Simulation summary

crystal & space group & functional & Mn 3d PDOS per atom integrated over occupied states & Mn 3d-band center vs. E$_{F}$ (occupied states) [eV] & I 5p PDOS per atom integrated over occupied states & I 5p-band center vs. E$_{F}$ (occupied states) [eV] & O 2p PDOS per atom integrated over occupied states & O 2p-band center vs. E$_{F}$ (occupied states) [eV] \\
\hline
MnIO2 & R-3m & r2SCAN+U & 5.1 & -3.37 & 4.0 & -3.89 & 5.0 & -3.99 \\